Computed values

Task: estimate the RPBE result for As substituting for Te (next to 2 Bi and 4 Sb) in a sheet of BiSbTe3 (16.7% As).
Answer: workfunction 4.98 eV

Task: estimate the DFT-PBEsol result for the rutile nickel(II) fluoride (001) surface (#136) (film 7.7 angstroms in thickness) (remark: doubtful).
Answer: workfunction 5.20 eV

Task: estimate the DFT-PBEsol result for the (100) surface of LiBaGaP2 (I-4m2) (6.0 Å film).
Answer: workfunction 3.84 eV

Task: estimate the DFT-PBEsol result for the WVN2 (100) surface (#44) (film 8.4 angstroms in thickness).
Answer: workfunction 4.51 eV

Task: estimate the DFT (LDA) result for the hcp rhodium metal (0001) surface (#194) (film 6.5 angstroms in thickness).
Answer: workfunction 5.68 eV
Experiment gives Rh (Fm-3m) a work function of 4.6 eV (photoelectric).

Task: estimate the PBE+D3(BJ) result for a sheet of hafnium tritelluride (#11) (number of layers: 2).
Answer: workfunction 4.65 eV

Task: estimate the DFT-PBE result for the CuCo (100) surface (#12) (film 4.1 angstroms in thickness).
Answer: workfunction 4.78 eV

Q: What does DFT-PBE give for the Co2Pd4Si3 (010) surface (#38) (film 5.2 angstroms in thickness)?
A: The workfunction is 4.58 eV.

Task: estimate the r2SCAN+SOC result for the (11-20) surface of PbSiGe2 (P3m1) (10.6 Å film).
Answer: workfunction 4.33 eV

Task: estimate the DFT (LDA) result for the (100) surface of LaCu2Sn2 (P4/nmm) (9.0 Å film).
Answer: workfunction 4.32 eV

Task: estimate the RPBE result for a (100) film of ordered NiGe0.5Si0.5 (thickness ≈ 9 Å, Pt substituted for the outermost Ge).
Answer: workfunction 4.87 eV

Q: What does DFT-PBEsol give for a (001) film of Co (about 9 Å thick, with Ru for the outermost Co)?
A: The workfunction is 5.22 eV.

Task: estimate the DFT-PBEsol result for a (10-10) film of CrPtSb2 (thickness ≈ 7 Å, Bi substituted for the outermost Sb).
Answer: workfunction 4.35 eV

Q: What does DFT-PBE give for the NiCoSi2As2 (11-20) surface (#160) (film 6.1 angstroms in thickness)?
A: The workfunction is 4.77 eV.

Task: estimate the DFT-PBE result for the SnHf (001) surface (#198) (film 8.4 angstroms in thickness).
Answer: workfunction 3.94 eV

Q: What does DFT-r2SCAN give for the (001) face of natroxalate (NaCO2) (film 15.6 angstroms in thickness) (remark: doubtful)?
A: The workfunction is 4.55 eV.

Q: What does DFT-r2SCAN give for a (010) film of NiPtSi2 (~12 Å thick, indexed on the ordered crystal's axes, outermost Pt replaced by Ir)?
A: The workfunction is 4.81 eV.

Q: What does PBE+D3 give for a (010) film of SnIn (roughly 10 Å in thickness, a {110} face of the cubic parent, outermost indium substituted with thallium)?
A: The workfunction is 3.74 eV.

Q: What does DFT (LDA) give for the ordered AgTiSi0.5Ge0.5 (100) surface (#31) (film 3.8 angstroms in thickness)?
A: The workfunction is 4.43 eV.

Task: estimate the RPBE result for a (110) film of nickel monoaluminide (thickness ≈ 10 Å, Fe substituted for the outermost Al).
Answer: workfunction 4.21 eV

Task: estimate the DFT (LDA) result for the (0001) surface of C40 TaSi2 (P6222) (8.8 Å film).
Answer: workfunction 4.31 eV
Measurements on TaSi2 (P6222) find a work function of 4.71 eV (298 K).

Q: What does DFT-PBEsol give for the CuW (001) surface (#67) (film 8.0 angstroms in thickness)?
A: The workfunction is 5.53 eV.

Task: estimate the DFT-PBEsol result for the ordered In0.5Ga0.5 (110) surface (#221) (film 12.5 angstroms in thickness).
Answer: workfunction 3.97 eV

Task: estimate the DFT-PBE result for the Sn2Ni3Cu2 (001) surface (#12) (film 14.5 angstroms in thickness).
Answer: workfunction 4.22 eV